Simulation summary

Calculations on a neutral missing In atom (VIn) (site 5 of 7) in monoclinic In7GaP7As (space group Pm) (32-atom supercell, referenced to the pure elements) with DFT (LDA) (remark: doubtful: it includes the strain energy of another functional's geometry) yield an E_form of 4.12 eV.
Calculations on a neutral missing Te atom (VTe) (site 4 of 8) in monoclinic Ge2BiSb3Te8 (space group Cm) (42-atom supercell, referenced to the pure elements) with DFT-r2SCAN (remark: doubtful: it includes the strain energy of another functional's geometry) yield an E_form of 1.55 eV.
Calculations on a neutral Ga-on-Pt antisite (GaPt) in hexagonal Zr2PtGa3 (space group P6_3/mmc) (36-atom supercell, referenced to the pure elements) with DFT-r2SCAN yield an E_form of 1.35 eV.
With DFT-r2SCAN, we obtain for a neutral Th-on-Mg antisite in Mg2Th (space group Fd-3m) (24-atom cell, Mg-rich) (remark: doubtful) an E_form of 0.64 eV.
Calculations on a neutral missing Cd atom (VCd) (site 4 of 4) in trigonal Cd4Zn2S5Se (space group P3m1) (36-atom supercell, referenced to the pure elements) with DFT (LDA) (remark: doubtful: it includes the strain energy of another functional's geometry) yield an E_form of 4.06 eV.
With DFT-HSE06, we obtain for a neutral missing C atom (VC) (next to 3 Mo and 3 Zr) in monoclinic Zr2Ta2MoC5 (space group C2/m) (30-atom supercell, referenced to the pure elements) (remark: doubtful: it includes the strain energy of another functional's geometry) an E_form of -0.29 eV.
Calculations on a neutral missing O atom (Va_O) (next to 1 Nb) in tetragonal VNbMo2O10 (space group P4mm) (28-atom supercell, referenced to the pure elements) with DFT (LDA) (remark: doubtful: it includes the strain energy of another functional's geometry) yield an E_form of 5.50 eV.
With DFT-r2SCAN, we obtain for a neutral Au-on-Al antisite (AuAl) (next to 2 Al) in monoclinic La3AuAl3 (space group C2/m) (42-atom supercell, referenced to the pure elements) (remark: doubtful: it includes the strain energy of another functional's geometry) an E_form of -0.69 eV.
Calculations on a neutral missing Ag atom (VAg) in rhombohedral LaAgSeTe (space group R-3m) (32-atom supercell, referenced to the pure elements) with PET-MAD-S 1.6 (machine-learned potential) yield an E_form of 0.15 eV.
With PET-OMAD-S (machine-learned potential), we obtain for a neutral missing Sb atom (VSb) in a sheet of SbSe2 (Se-rich environment, 48 atoms per supercell) an E_form of 2.07 eV.
Calculations on neutral interstitial H (H_i) in hexagonal Mg14CrGa (space group P-6m2) (32-atom supercell, referenced to the pure elements) with DFT-PBEsol yield an E_form of -0.15 eV.
With PET-MAD-S 1.6 (machine-learned potential), we obtain for a neutral missing Hf atom (VHf) (site 3 of 3) in triclinic Hf5Ti2C7 (space group P-1) (42-atom supercell, referenced to the pure elements) an E_form of 8.90 eV.
Calculations on a neutral F vacancy in a sheet of Sc2CF2 (35-atom cell, from the pure elements) with GAM (remark: doubtful: it includes the strain energy of another functional's geometry) yield an E_form of 6.14 eV.
With DFT (LDA), we obtain for a neutral S vacancy (3-fold site) in CuSbS2 (space group P-1) (32-atom cell, from the pure elements) (remark: doubtful: it includes the strain energy of another functional's geometry) an E_form of 1.92 eV.
With DFT-HSE06, we obtain for a neutral missing Al atom (VAl) (next to 6 Al, 7 Cu and 1 Zr) in monoclinic ZrCu7Al5 (space group C2) (26-atom supercell, referenced to the pure elements) (remark: doubtful: it includes the strain energy of another functional's geometry) an E_form of 2.28 eV.
With DFT-PBEsol, we obtain for a neutral missing Ti atom (VTi) in rhombohedral Ti2TaMo2 (space group R-3m) (35-atom supercell, referenced to the pure elements) an E_form of 3.24 eV.
With DFT (LDA), we obtain for a neutral missing vanadium atom (Va_V) in cubic VWCr2 (space group Fm-3m) (32-atom supercell, referenced to the pure elements) (remark: doubtful: it includes the strain energy of another functional's geometry) an E_form of 4.69 eV.
With DFT-r2SCAN, we obtain for a neutral missing Fe atom (Va_Fe) (8-fold site) in tetragonal VFe4Al3 (space group P4/mmm) (32-atom supercell, referenced to the pure elements) (remark: doubtful) an E_form of 0.07 eV.
With DFT-HSE06, we obtain for a neutral Ta vacancy in TiTaB3 (space group Cmcm) (50-atom cell, from the pure elements) (remark: doubtful: it includes the strain energy of another functional's geometry) an E_form of 5.21 eV.
With PET-OMat-S+D3(BJ) (machine-learned potential), we obtain for a neutral missing Te atom (VTe) (site 3 of 3) in monoclinic Cd3SeTe2 (space group P2) (24-atom supercell, referenced to the pure elements) an E_form of 2.29 eV.
With optPBE-vdW, we obtain for a neutral La-on-Pd antisite (LaPd) in tetragonal LaScPd2 (space group P4/mmm) (32-atom supercell, referenced to the pure elements) (remark: doubtful: it includes the strain energy of another functional's geometry) an E_form of 2.84 eV.
Calculations on a neutral missing Br atom (VBr) in cubic potassium hexabromoiridate(IV) (space group Fm-3m) (36-atom supercell, referenced to the pure elements) with DFT-r2SCAN yield an E_form of 1.17 eV.
Calculations on a neutral Au vacancy (next to 8 Au and 4 Cu) in PdAu6Cu (space group P4/mmm) (32-atom cell, from the pure elements) with DFT-HSE06 (remark: doubtful: it includes the strain energy of another functional's geometry) yield an E_form of 0.66 eV.
With r2SCAN+SOC, we obtain for a neutral missing Ga atom (VGa) in rhombohedral GaAl3PSb3 (space group R3m) (32-atom supercell, referenced to the pure elements) (remark: doubtful: it includes the strain energy of another functional's geometry) an E_form of 3.33 eV.
Calculations on a neutral In vacancy in K3InBr4 (space group I4/mmm) (32-atom cell, from the pure elements) with MACE-MPA-0 (machine-learned potential) yield an E_form of 0.54 eV.
With r2SCAN+rVV10, we obtain for a neutral missing Fe atom (VFe) (next to 8 Fe) in cubic Fe3Ir (space group Fm-3m) (Ir-rich environment, 32 atoms per supercell) an E_form of 1.71 eV.
Calculations on a neutral Ba vacancy in BaRh2P2 (space group I4/mmm) (25-atom cell, from the pure elements) with SCAN (remark: doubtful: it includes the strain energy of another functional's geometry) yield an E_form of 2.41 eV.
With DFT-HSE06, we obtain for a neutral Sc vacancy in Sc2Ru3In (space group Cmmm) (24-atom cell, from the pure elements) (remark: doubtful: it includes the strain energy of another functional's geometry) an E_form of 4.99 eV.
Calculations on a neutral missing Sc atom (VSc) in rhombohedral YScAsSe (space group R3m) (28-atom supercell, referenced to the pure elements) with DFT-r2SCAN yield an E_form of 2.86 eV.
Calculations on a neutral Se vacancy (next to 2 Cd and 2 Mg) in MgCd2SeTe2 (space group Cm) (36-atom cell, from the pure elements) with DFT-HSE06 yield an E_form of 3.65 eV.
Calculations on a neutral missing Ca atom (VCa) in rhombohedral calcium metagermanate (space group R-3) (40-atom supercell, referenced to the pure elements) with DFT-r2SCAN yield an E_form of 9.28 eV.
Calculations on a neutral Bi-on-Ag antisite (BiAg) (site 2 of 2) in hexagonal MgAg6Bi (space group P-6m2) (24-atom supercell, referenced to the pure elements) with DFT-r2SCAN (remark: doubtful) yield an E_form of 0.55 eV.